Computed values

Calculations on the (114) surface of Ni7InAs2 in I4/mmm (no spin) with r2SCAN+rVV10 yield a WF of 4.94 eV.

With r2SCAN meta-GGA, we obtain for ScAlB₃ in Cmcm a mean atomic volume of 9.9 Å³ per atom.

Calculations on Ca₂TiWO₆ in P2₁/c with r2SCAN+U with the gap of HSE06, with independent particles yield a film k at 365 nm of 0.07 and a thin-film refractive index (n) at λ = 365 nm of 2.45.

With r2SCAN meta-GGA, we obtain for Sr₅Sn₃ in P6₃/mcm a density ρ of 4.25 g cm⁻³, an energy relative to competing phases of 76 meV per atom, an energy of cohesion of 3.03 eV atom⁻¹ and a N(EF) of 0.66 per eV per atom.

Calculations on Ca₅Al₂As₆ in Pbam with r2SCAN+rVV10 yield a density ρ of 3.81 g cm⁻³, an energy relative to competing phases of -7 meV per atom and an energy of cohesion of 4.05 eV atom⁻¹.

Calculations on wurtzite-stannite Cu₂ZnSiSe₄ with r2SCAN+rVV10 with independent particles and HSE06's gap yield a polarization-dependent absorption edge shift of 0.25 eV, an ion-clamped dielectric constant within the independent-particle approximation (IPA) of 7.32, a maximum theoretical power conversion efficiency (PCE) of a solar absorber layer 500 nm thick of 23.0 % and a linear absorption coefficient at a wavelength of 589 nm of 2.61 per μm.

With phonons alone in r2SCAN, at 300 K, we obtain for Ti₂NbC₃ in Immm (spin-orbit: if heavy) a resistivity due to electron-phonon scattering at 300 K of 17.91 μΩ cm and an electron mean free path at 300 K of 6.7 nm.

Experimentally, Ru2Si3 (P-4c2) has a band gap of 0.44 eV (tetragonal (high-temperature), high-temperature phase, from resistivity, resistivity vs temperature). Calculations on tetragonal Ru₂Si₃ with HSE06 hybrid DFT yield a calculated minimum direct energy gap of 0.87 eV.